Task: estimate the PET-MAD-S 1.6 (machine-learned potential) result for Zn2Ti6C (P4/mmm).
Answer: G_VRH 55.05 GPa, polycrystalline Young's modulus (Hill) 143.6 GPa, elastic stiffness constant C11 220.4 GPa, elastic stiffness constant C12 83.58 GPa, elastic stiffness constant C13 90.69 GPa and elastic stiffness constant C33 148.8 GPa

Q: What does DFT-HSE06 give for Ba2ZnPb (Fm-3m)?
A: The G_VRH is 17.33 GPa, the polycrystalline Young's modulus (Hill) is 41.92 GPa, the elastic stiffness constant C11 is 42.92 GPa, the elastic stiffness constant C12 is 14.63 GPa, the elastic stiffness constant C44 is 19.84 GPa and the Voigt-Reuss-Hill Poisson ratio ν_VRH is 0.210.

Task: estimate the PET-OMat-S (machine-learned potential) result for Zn2Hg2BeTe5 (R3m).
Answer: G_VRH 18.23 GPa, polycrystalline Young's modulus (Hill) 47.40 GPa, elastic stiffness constant C11 63.48 GPa, elastic stiffness constant C12 26.15 GPa, elastic stiffness constant C13 24.32 GPa and elastic stiffness constant C33 80.50 GPa

Task: estimate the DFT (LDA) result for barium fluorotitanate (BaTiF6) (Fm-3m).
Answer: G_VRH 16.69 GPa, polycrystalline Young's modulus (Hill) 45.77 GPa, elastic stiffness constant C11 157.1 GPa, elastic stiffness constant C12 10.13 GPa and elastic stiffness constant C44 1.78 GPa

Q: What does DFT-r2SCAN give for YScO3 (R-3)?
A: The G_VRH is 73.17 GPa, the polycrystalline Young's modulus (Hill) is 191.3 GPa, the elastic stiffness constant C11 is 291.4 GPa, the elastic stiffness constant C12 is 145.2 GPa and the elastic stiffness constant C13 is 105.0 GPa.

Q: What does PET-MAD-S 1.6 (machine-learned potential) give for ordered TaZrGe0.5Si0.5 (P4mm)?
A: The G_VRH is 43.99 GPa, the polycrystalline Young's modulus (Hill) is 120.1 GPa, the elastic stiffness constant C11 is 184.2 GPa, the elastic stiffness constant C12 is 171.7 GPa, the elastic stiffness constant C13 is 71.07 GPa and the elastic stiffness constant C33 is 348.8 GPa.

Q: What does PET-OMAD-S (machine-learned potential) give for 1T-nickel ditelluride (P-3m1)?
A: The G_VRH is 27.50 GPa, the polycrystalline Young's modulus (Hill) is 72.58 GPa, the elastic stiffness constant C11 is 131.6 GPa, the elastic stiffness constant C12 is 43.89 GPa, the elastic stiffness constant C13 is 43.63 GPa and the elastic stiffness constant C33 is 88.68 GPa.

Q: What does MACE-MPA-0 (machine-learned potential) give for SnSi5 (P3m1)?
A: The G_VRH is 35.64 GPa, the polycrystalline Young's modulus (Hill) is 92.52 GPa, the elastic stiffness constant C11 is 127.2 GPa, the elastic stiffness constant C12 is 50.89 GPa, the elastic stiffness constant C13 is 45.57 GPa and the elastic stiffness constant C33 is 148.8 GPa.

Task: estimate the MACE-MPA-0 (machine-learned potential) result for CuIrMo6 (Pm-3).
Answer: G_VRH 81.55 GPa, polycrystalline Young's modulus (Hill) 223.1 GPa, elastic stiffness constant C11 439.4 GPa, elastic stiffness constant C12 202.2 GPa, elastic stiffness constant C44 63.22 GPa and Voigt-Reuss-Hill Poisson ratio ν_VRH 0.368

Q: What does PET-OMat-S (machine-learned potential) give for ordered Sn0.25Ge0.75Se0.5Te0.5 (Cm)?
A: The G_VRH is 18.03 GPa, the polycrystalline Young's modulus (Hill) is 45.51 GPa, the Voigt-Reuss-Hill Poisson ratio ν_VRH is 0.262, the polycrystalline P-wave velocity is 3.138 km s⁻¹, the transverse wave speed cT in a polycrystalline solid is 1.781 km s⁻¹ and the elastic Debye temperature θD is 195.6 K.

Q: What does PET-MAD-S 1.6 (machine-learned potential) give for SnNbHf (I4/mmm)?
A: The G_VRH is 31.19 GPa, the polycrystalline Young's modulus (Hill) is 86.56 GPa, the elastic stiffness constant C11 is 137.8 GPa, the elastic stiffness constant C12 is 135.3 GPa, the elastic stiffness constant C13 is 93.00 GPa and the elastic stiffness constant C33 is 246.6 GPa.

Task: estimate the PET-OMAD-S (machine-learned potential) result for Al3CuRu2 (Cmmm).
Answer: G_VRH 101.8 GPa, polycrystalline Young's modulus (Hill) 256.0 GPa, Voigt-Reuss-Hill Poisson ratio ν_VRH 0.258, polycrystalline P-wave velocity 6.495 km s⁻¹, transverse wave speed cT in a polycrystalline solid 3.709 km s⁻¹ and elastic Debye temperature θD 522.3 K